Computed values

[PBEsol] CuPt-type In₀.₅Al₀.₅P, under uniaxial strain of +2% in the [0001] direction: energy relative to the unstrained cell = 3.458 meV/atom, uniaxial stress, positive in tension = 2.498 GPa
[CHGNet 0.3.0 (machine-learned potential)] Ag (Fm-3m), +1.6% uniaxial strain along [111], other dimensions held: energy relative to the unstrained cell = 1.548 meV/atom, uniaxial stress, positive in tension = 1.714 GPa
[GFN1-xTB (tight binding)] rocksalt lead monoselenide (Fm3̄m, No. 225), under uniaxial strain of -2.4% in the [111] direction: energy relative to the unstrained cell = 2.396 meV/atom, uniaxial stress, positive in tension = -1.212 GPa
[PET-OMat-S+D3(BJ) (machine-learned potential)] In4Se5S (Cm), -1.2% uniaxial strain along [010]: energy relative to the unstrained cell = 0.970 meV/atom, uniaxial stress, positive in tension = -1.038 GPa
[PET-MAD-S 1.6 (machine-learned potential)] A15 vanadium-gallium (Pm3̄n, No. 223), +1.8% [110]/[001] shear strain: energy relative to the unstrained cell = 0.570 meV/atom, shear stress = 0.742 GPa
[PET-OMat-S (machine-learned potential)] hexagonal molybdenum monophosphide, +3% equibiaxial strain in (112̄0): energy relative to the unstrained cell = 37.28 meV/atom, mean in-plane stress, positive in tension = 13.20 GPa
[r2SCAN] K2LiAlH6 (Fm-3m), -0.8% biaxial strain in the (001) plane: energy relative to the unstrained cell = 0.268 meV/atom, mean in-plane stress, positive in tension = -0.466 GPa
[SOGGA] ZnCdSeTe (Pmm2, No. 25), (001)-plane biaxial strain: +3%, cell clamped out of plane: energy relative to the unstrained cell = 15.27 meV/atom, mean in-plane stress, positive in tension = 2.945 GPa
[MACE-MPA-0 (machine-learned potential)] Ca3AlO (Pm-3m), +0.5% uniaxial strain along [110]: energy relative to the unstrained cell = 0.138 meV/atom, uniaxial stress, positive in tension = 0.384 GPa
[SevenNet-l3i5 (machine-learned potential)] Ga₂Cs₂As₂O (C2/m, No. 12), +4.5% [100]/[010] shear strain: energy relative to the unstrained cell = 2.241 meV/atom, shear stress = 0.566 GPa
[r2SCAN+rVV10] Cd2HfO4 (C2/m), +1.5% biaxial strain in the (001) plane: energy relative to the unstrained cell = 2.765 meV/atom, mean in-plane stress, positive in tension = 2.173 GPa
[PBEsol] yttrium(III) nitride (P6₃/mmc, No. 194), +1.5% [11̄00]/[112̄0] shear strain: energy relative to the unstrained cell = 0.212 meV/atom, shear stress = 0.274 GPa